Calculated properties

compound & system & functional & remark & result \\
\hline
aqueous Ge–Si scission in a GeH$_2$(SiH$_3$)-SiH$_3$ cluster used to model SiGe (H2O as the attacking species, ethylenediamine as the promoter) & 3 extra explicit H2O, [etchant] = 1 M, direct route, no adduct & ωB97M-V/SMD//B3LYP-D4 & this method missed its lab check; rough, as its top isn't a saddle; ωB97M-V's barriers for Ge and SiGe are far above those from measured etch rates & Gibbs energy barrier at 25 °C (largest rise from the reactants or any minimum reached first) 141.5 kJ/mol; log10 of the Eyring rate per bond in s⁻¹ (25 °C, 1 mol/L of etchant) -12.0; log10 of the second-order Eyring rate constant per bond in L mol⁻¹ s⁻¹ (25 °C, dilute limit) -12.0 \\
water attack on cluster-modeled SiGeSn (SiF$_3$-SnH$_3$) with Si-Sn bond rupture in aqueous solution & microsolvated by 3 additional waters, in pure water, associative channel & r²SCAN-D4/SMD//B3LYP-D4 & this method missed its lab check & Gibbs energy barrier at 25 °C (largest rise from the reactants or any minimum reached first) 39.1 kJ/mol; log10 of the Eyring rate per bond in s⁻¹ (25 °C, in pure water) 5.9 \\